Computed values

Calculations on CuNbF$_6$ [Fm$\bar{3}$m] with HSE yield a calculated E$_g$ (direct) of 1.95 eV and a calculated SOC-corrected band gap of 1.90 eV.
Calculations on Rb$_2$Pu$_3$VO$_{12}$ [C2/m] with r2SCAN+U yield a valence band edge splitting ΔE$_v$ between spin channels of 0.35 eV and an energy of the other spin channel's band edge above the conduction band minimum of 0.68 eV.
Calculations on RbTlBr$_2$ [P4/mmm] with HSE yield a calculated energy gap of 2.71 eV.
Calculations on BaVTeO$_6$ [P$\bar{3}$1c] with r²SCAN yield a modulus of the vanadium nuclear quadrupole coupling e²Qq/h of 13.3 MHz, a highest V NQR frequency of 2.85 MHz, a main component V$_{zz}$ of the EFG tensor at Te of 1.38 ×10²¹ V/m², a Te quadrupolar asymmetry parameter η$_Q$ of 0.41, a main component V$_{zz}$ of the EFG tensor at O of 8.52 ×10²¹ V/m² and an O quadrupolar asymmetry parameter η$_Q$ of 0.30.